According to r²SCAN+rVV10, KTl2YCl6 (No. 14) has an electron occupation of the 3p subshell per potassium atom of 6.0, a normalized first moment of the occupied K 3p projected density of states about the VBM of -11.55 eV, an electron occupation of the 6s subshell per thallium atom of 2.0, a normalized first moment of the occupied Tl 6s projected density of states about the VBM of -2.67 eV, an electron occupation of the 6p subshell per thallium atom of 0.7 and an electron occupation of the 4d subshell per yttrium atom of 1.6.